Calculated properties

Within r2SCAN+D4, a (100) slab of GeSiSe4 (P21, No. 4) is found to have a surface formation energy of 0.11 J/m^2.
Within r²SCAN, a (10-3) slab of InSc2Au2AgO6 (C2/m, No. 12) is found to have a surface formation energy of 0.81 J/m^2.
A (0001) slab of Rh5In4Li2NaF30 (P-3, No. 147) (another cut of the same face) was studied in r²SCAN (remark: may be polar), where its surface formation energy equals 1.25 J/m^2.
Within PBEsol, a (20-21) slab of nickel monoboride (P63/mmc, No. 194) (spin-paired calculation) (remark: perhaps lowered by a distortion) is found to have a surface formation energy of 0.81 J/m^2.
Within PBEsol, a (110) slab of Nb6O (C2/m, No. 12) is found to have a surface formation energy of 2.51 J/m^2.
A (001) slab of PdBa2O2N (Immm, No. 71) was studied in r²SCAN, where its surface formation energy equals 0.46 J/m^2.
A (01-12) slab of Ta4N3 (R-3m, No. 166) was studied in r²SCAN, where its surface formation energy equals 2.93 J/m^2.
A (0001) slab of Cs2C9 (P6/mmm, No. 191) (another cut of the same face) was studied in r2SCAN+rVV10, where its surface formation energy equals 0.53 J/m^2.
Within r2SCAN+U+rVV10, a (31-1) slab of Cu2Ge3O8 (C2/m, No. 12) is found to have a surface formation energy of 1.03 J/m^2.
A (100) slab of InTlTeO6 (P42nm, No. 102) was studied in r2SCAN+rVV10, where its surface formation energy equals 1.25 J/m^2.
Within r²SCAN, a (130) slab of B5C2N5 (Cm, No. 8) is found to have a surface formation energy of 2.56 J/m^2.
Within r2SCAN+rVV10, a (11-20) slab of SnPbGa15Sb15 (R3m, No. 160) is found to have a surface formation energy of 0.67 J/m^2.
Within r²SCAN, a (01-18) slab of CoFe6Mn (R-3m, No. 166) is found to have a surface formation energy of 2.40 J/m^2.
A (101) slab of TiRb4O4 (P-1, No. 2) was studied in r²SCAN (remark: perhaps lowered by a distortion), where its surface formation energy equals 0.26 J/m^2.
A (114) slab of BeSi3As2 (I-4m2, No. 119) was studied in r²SCAN, where its surface formation energy equals 1.23 J/m^2.
Within r²SCAN, a (11-23) slab of GaCo3Lu2 (P63/mmc, No. 194) is found to have a surface formation energy of 1.82 J/m^2.